Simulation summary

[rev-vdW-DF2] one As atom filling a single Ru vacancy 4.2 Å beneath the Al/Ru-terminated (110) facet of RuAl: height of As relative to the top atomic plane of the clean surface = -4.01 angstrom, off-center displacement of As = 0.21 angstrom, shortest d(As–Al) = 2.65 angstrom, shortest d(As–Ru) = 2.73 angstrom, atoms-in-molecules (AIM) charge of arsenic = -0.92 e, largest host-lattice atomic displacement u_max = 0.26 angstrom
[rev-vdW-DF2] As in place of one Ru atom 3.9 Å below the stepped Ru(10-15) surface: height of As relative to the top atomic plane of the clean surface = -3.87 angstrom, off-center displacement of As = 0.02 angstrom, shortest d(As–Ru) = 2.66 angstrom, atoms-in-molecules (AIM) charge of arsenic = -0.04 e, largest host-lattice atomic displacement u_max = 0.07 angstrom